Compound  Space group  Method  Mean interband ε″ (800–2500 nm)
La2Ru5Ga9  I4/mmm, #139  DFT-r2SCAN  22
Y2RuRhZn  Imm2  DFT-r2SCAN  37
Ag2Au2Zn3  C2/m, #12  DFT-r2SCAN  38
Mg2Pd3Pt4  C2/m, #12  DFT-r2SCAN  54